Computed values

crystal	system	method	remark	result
silanol-terminated SiO2 (α-cristobalite, (101) face) with 4.9 single ≡Si–OH sites per nm²	C atom (in a molecule with no bond to the surface; bonded to 3 H and Ga) of intact adsorbed GaMe, coverage 0.61 per nm²	r2SCAN ΔSCF on r2SCAN+rVV10 geometries	not checked against measurements; at best metastable, as a reacted form is lower	core-level C 1s binding-energy shift (relative to C bonded to 3 H and Ga in gaseous GaMe) -0.69 eV; initial-state part of the C 1s shift (relative to C bonded to 3 H and Ga in gaseous GaMe) 0.11 eV; final-state (screening) part of the C 1s shift (relative to C bonded to 3 H and Ga in gaseous GaMe) -0.80 eV
amorphous HfO2 surface at a coverage of 6.7 F atoms per nm²	C atom (bonded to 3 H and Si; one of 3 alike) of intact adsorbed SiMe3Cl, coverage 0.84 per nm²	r2SCAN ΔSCF on r2SCAN+rVV10 geometries	not checked against measurements; one small patch, and a learned potential made the glass; the surface is metastable, as it has a lower form	C 1s BE shift referenced to C attached to 3 H and one Si in chlorotrimethylsilane vapor 0.31 eV; ΔEIS(C 1s) relative to C bonded to 3 H and Si in gaseous SiMe3Cl 1.10 eV; final-state component of the C 1s XPS shift relative to C with 3 H and Si neighbors in gaseous chlorotrimethylsilane -0.79 eV
amorphous Al2O3 surface at a coverage of 7.2 F atoms per nm²	C atom (bonded to H and 2 C) of intact adsorbed hexafluoroacetylacetone (enol), coverage 0.90 per nm²	r2SCAN ΔSCF on r2SCAN+rVV10 geometries	not checked against measurements; one small patch, and a learned potential made the glass; the surface is metastable, as it has a lower form; less sure, as electrons probably drifted into a level that the hole pulls down	C 1s XPS chemical shift with respect to gaseous hfacH (C bonded to H and 2 C) 0.12 eV; final-state (screening) part of the C 1s shift (relative to C bonded to H and 2 C in gaseous Hhfac) -0.88 eV